MnPtGe [#187]; DFT (r2SCAN); mean atoms-in-molecules (AIM) charge on Mn 0.95 e; mean atoms-in-molecules (AIM) charge on Pt -1.06 e; mean atoms-in-molecules (AIM) charge on Ge 0.11 e
Ba2LaNpO6 [#14]; r2SCAN+U; mean atoms-in-molecules (AIM) charge on Ba 1.57 e; mean atoms-in-molecules (AIM) charge on La 2.11 e; mean atoms-in-molecules (AIM) charge on Np 2.65 e; mean atoms-in-molecules (AIM) charge on O -1.32 e
SrSbO3 [#14]; DFT (r2SCAN); mean atoms-in-molecules (AIM) charge on Sr 1.63 e; mean atoms-in-molecules (AIM) charge on Sb 2.49 e; mean atoms-in-molecules (AIM) charge on O -1.37 e
Cs2Rb3H5 [#12]; r2SCAN+rVV10; mean atoms-in-molecules (AIM) charge on Cs 0.76 e; mean atoms-in-molecules (AIM) charge on Rb 0.77 e; mean atoms-in-molecules (AIM) charge on H -0.76 e
Ba2Au12Ga7 [#147]; DFT (r2SCAN); mean atoms-in-molecules (AIM) charge on Ba 1.35 e; mean atoms-in-molecules (AIM) charge on Au -0.57 e; mean atoms-in-molecules (AIM) charge on Ga 0.60 e
La3RhO6 [R-3]; DFT (r2SCAN); mean atoms-in-molecules (AIM) charge on La 2.10 e; mean atoms-in-molecules (AIM) charge on Rh 1.27 e; mean atoms-in-molecules (AIM) charge on O -1.26 e
Y2Ru3IrGe4 [#115]; DFT (r2SCAN); mean atoms-in-molecules (AIM) charge on Y 1.80 e; mean atoms-in-molecules (AIM) charge on Ru -0.65 e; mean atoms-in-molecules (AIM) charge on Ir -1.13 e; mean atoms-in-molecules (AIM) charge on Ge -0.13 e
La4Rh2Sn [#9]; DFT (r2SCAN); mean atoms-in-molecules (AIM) charge on La 1.21 e; mean atoms-in-molecules (AIM) charge on Rh -1.73 e; mean atoms-in-molecules (AIM) charge on Sn -1.37 e
K3Mo(PO4)2 [P-3m1]; r2SCAN+U; mean atoms-in-molecules (AIM) charge on K 0.87 e; mean atoms-in-molecules (AIM) charge on Mo 2.12 e; mean atoms-in-molecules (AIM) charge on P 3.87 e; mean atoms-in-molecules (AIM) charge on O -1.56 e
Ba2SnGeSe5 [Cmc21]; r2SCAN+rVV10; mean atoms-in-molecules (AIM) charge on Ba 1.45 e; mean atoms-in-molecules (AIM) charge on Sn 1.00 e; mean atoms-in-molecules (AIM) charge on Ge 0.87 e; mean atoms-in-molecules (AIM) charge on Se -0.95 e
Dy3Ni6Ga2 [Im-3m]; DFT (r2SCAN); mean atoms-in-molecules (AIM) charge on Dy 1.30 e; mean atoms-in-molecules (AIM) charge on Ni -0.54 e; mean atoms-in-molecules (AIM) charge on Ga -0.30 e
MgBeSn2As4 [#82]; r2SCAN+rVV10; mean atoms-in-molecules (AIM) charge on Mg 1.59 e; mean atoms-in-molecules (AIM) charge on Be 1.57 e; mean atoms-in-molecules (AIM) charge on Sn 0.82 e; mean atoms-in-molecules (AIM) charge on As -1.20 e
Hf3VC2As2 [#156]; DFT (r2SCAN); mean atoms-in-molecules (AIM) charge on Hf 1.84 e; mean atoms-in-molecules (AIM) charge on V 1.34 e; mean atoms-in-molecules (AIM) charge on C -2.10 e; mean atoms-in-molecules (AIM) charge on As -1.33 e
Ag2FeSnSe4 [#31]; r2SCAN+rVV10; mean atoms-in-molecules (AIM) charge on Ag 0.33 e; mean atoms-in-molecules (AIM) charge on Fe 0.96 e; mean atoms-in-molecules (AIM) charge on Sn 1.23 e; mean atoms-in-molecules (AIM) charge on Se -0.72 e
Ca2UPuN4 [#10]; DFT (r2SCAN); mean atoms-in-molecules (AIM) charge on Ca 1.44 e; mean atoms-in-molecules (AIM) charge on U 2.26 e; mean atoms-in-molecules (AIM) charge on Pu 1.83 e; mean atoms-in-molecules (AIM) charge on N -1.75 e
LiBeN2H5F4 [Pna21]; DFT (r2SCAN); mean atoms-in-molecules (AIM) charge on Li 0.91 e; mean atoms-in-molecules (AIM) charge on Be 1.78 e; mean atoms-in-molecules (AIM) charge on N -0.78 e; mean atoms-in-molecules (AIM) charge on H 0.49 e; mean atoms-in-molecules (AIM) charge on F -0.89 e
Ta2Nb5 [#166]; DFT (r2SCAN); mean atoms-in-molecules (AIM) charge on Ta -0.15 e; mean atoms-in-molecules (AIM) charge on Nb 0.06 e
Tl2Fe3S4 [#72]; DFT (r2SCAN); mean atoms-in-molecules (AIM) charge on Tl 0.64 e; mean atoms-in-molecules (AIM) charge on Fe 0.95 e; mean atoms-in-molecules (AIM) charge on S -1.04 e
SnSb4O12 [#139]; DFT (r2SCAN); mean atoms-in-molecules (AIM) charge on Sn 2.55 e; mean atoms-in-molecules (AIM) charge on Sb 3.16 e; mean atoms-in-molecules (AIM) charge on O -1.27 e
La3AuSiS7 [#173]; DFT (r2SCAN); mean atoms-in-molecules (AIM) charge on La 1.95 e; mean atoms-in-molecules (AIM) charge on Au 0.00 e; mean atoms-in-molecules (AIM) charge on Si 2.70 e; mean atoms-in-molecules (AIM) charge on S -1.22 e
ThMo2Si2C [#123]; DFT (r2SCAN); mean atoms-in-molecules (AIM) charge on Th 1.86 e; mean atoms-in-molecules (AIM) charge on Mo 0.58 e; mean atoms-in-molecules (AIM) charge on Si -0.74 e; mean atoms-in-molecules (AIM) charge on C -1.55 e
NiPd2Se4 [#12]; DFT (r2SCAN); mean atoms-in-molecules (AIM) charge on Ni 0.47 e; mean atoms-in-molecules (AIM) charge on Pd 0.25 e; mean atoms-in-molecules (AIM) charge on Se -0.24 e
Hf3CoRh2 [#123]; DFT (r2SCAN); mean atoms-in-molecules (AIM) charge on Hf 1.52 e; mean atoms-in-molecules (AIM) charge on Co -1.27 e; mean atoms-in-molecules (AIM) charge on Rh -1.65 e
Al3AsSe3 [#8]; r2SCAN+rVV10; mean atoms-in-molecules (AIM) charge on Al 2.17 e; mean atoms-in-molecules (AIM) charge on As -2.08 e; mean atoms-in-molecules (AIM) charge on Se -1.48 e
NaLi2CuS2 [#72]; DFT (r2SCAN); mean atoms-in-molecules (AIM) charge on Na 0.83 e; mean atoms-in-molecules (AIM) charge on Li 0.89 e; mean atoms-in-molecules (AIM) charge on Cu 0.30 e; mean atoms-in-molecules (AIM) charge on S -1.45 e
Cu2ZnGeTe3S [#8]; r2SCAN+rVV10; mean atoms-in-molecules (AIM) charge on Cu 0.30 e; mean atoms-in-molecules (AIM) charge on Zn 0.67 e; mean atoms-in-molecules (AIM) charge on Ge 0.63 e; mean atoms-in-molecules (AIM) charge on Te -0.35 e; mean atoms-in-molecules (AIM) charge on S -0.83 e
CaRhSn3 [#107]; DFT (r2SCAN); mean atoms-in-molecules (AIM) charge on Ca 1.44 e; mean atoms-in-molecules (AIM) charge on Rh -1.11 e; mean atoms-in-molecules (AIM) charge on Sn -0.11 e
Mg2Cu6Al5 [#200]; DFT (r2SCAN); mean atoms-in-molecules (AIM) charge on Mg 1.60 e; mean atoms-in-molecules (AIM) charge on Cu -1.55 e; mean atoms-in-molecules (AIM) charge on Al 1.22 e
Co2B [#62]; DFT (r2SCAN); mean atoms-in-molecules (AIM) charge on Co 0.18 e; mean atoms-in-molecules (AIM) charge on B -0.35 e
K3HoSi3O9 [#31]; DFT (r2SCAN); mean atoms-in-molecules (AIM) charge on K 0.87 e; mean atoms-in-molecules (AIM) charge on Ho 2.27 e; mean atoms-in-molecules (AIM) charge on Si 3.31 e; mean atoms-in-molecules (AIM) charge on O -1.65 e
K2Zn2AsP [#187]; r2SCAN+rVV10; mean atoms-in-molecules (AIM) charge on K 0.76 e; mean atoms-in-molecules (AIM) charge on Zn 0.40 e; mean atoms-in-molecules (AIM) charge on As -1.12 e; mean atoms-in-molecules (AIM) charge on P -1.21 e
Ta6IrSb [#200]; DFT (r2SCAN); mean atoms-in-molecules (AIM) charge on Ta 0.56 e; mean atoms-in-molecules (AIM) charge on Ir -2.20 e; mean atoms-in-molecules (AIM) charge on Sb -1.18 e